DFT results

Li8Sb (space group P-3m1), (10-12) slab by DFT-r2SCAN → E_vac − EF 2.72 eV
HfZnGa2 (space group P4/mmm), (101) surface by DFT-r2SCAN → E_vac − EF 4.09 eV
Nb3C (space group Pmmn), (031) surface by DFT-r2SCAN → E_vac − EF 3.82 eV
ordered Sn0.5Ge0.5 (space group R-3m), (01-12) slab by DFT-r2SCAN → E_vac − EF 4.59 eV
InNbS2 (space group P-6m2), (0001) slab by DFT-r2SCAN → E_vac − EF 3.79 eV
Mg6Pd3Sn (space group C2/c), (11-2) slab by DFT-r2SCAN → E_vac − EF 3.43 eV
BaNi9P5 (space group P63/mmc), (0001) slab, treated as non-magnetic by DFT-r2SCAN → E_vac − EF 3.38 eV
MnRhZr2Te2 (space group P-4m2), (112) slab, treated as non-magnetic by r2SCAN+rVV10 → E_vac − EF 3.61 eV
dichromium carbide (Cr2C) (space group Pbcn), (110) slab by DFT-r2SCAN → E_vac − EF 3.71 eV
Pd5TlAs (space group P4/mmm), (113) slab by DFT-r2SCAN → E_vac − EF 4.60 eV
C11b moly disilicide, (001) slab by DFT-r2SCAN → E_vac − EF 4.58 eV; vs experiment: MoSi2 (I4/mmm): work function = 4.73 eV
ScMoBC (space group Cmcm), (010) slab by DFT-PBEsol → E_vac − EF 2.75 eV